r2SCAN+rVV10 gives a sheet of Bi2Te3 in Pnma (1 layer) (remark: doubtful) an electron band mass of 0.12 mₑ.
r2SCAN gives MgAg2Al2 in P-1, triclinic a density of states within about 0.4 eV of the Fermi energy of 0.263 states/eV per atom.
PET-MAD-S 1.6 (machine-learned potential) gives the ordered Ga0.2Al0.8P0.2Sb0.8(100) surface in Imm2, orthorhombic (film 8.5 angstroms in thickness) an E_surf of 0.6 J m⁻².
r2SCAN predicts that a neutral Y vacancy (site 2 of 4) in Y4ScSe7 in Cm (36-atom cell) has an average nearest-neighbor outward relaxation at the defect site of 0.034 angstrom and a largest atomic shift in the host crystal of 0.216 angstrom.